Calculated properties

With HSE06@PBE, we obtain for MoSeTe (P-3m1) (under biaxial strain of -1.2% in the (0001) plane) a theoretical lowest direct bandgap of 1.771 eV.
Calculations on the zirconium niobium carbide ZrNb₃C₄ (R-3m) (under biaxial strain of +3% in the (0001) plane) with DFT-PBE yield a V/N of 12.1 Å³ per atom.
With r2SCAN+rVV10, we obtain for PbGeSe₃ (P3m1) (remark: doubtful: it relaxed to a cell whose proportions differ from the given one's by over 8%) a V/N of 25.1 Å³ per atom.
Calculations on the cobalt nickel oxide CoNiO₂ (P2/m) (under biaxial strain of +2.4% in the (100) plane) with AM05 (remark: doubtful) yield a DOS near EF (about ±0.4 eV) of 1.084 states/eV per atom.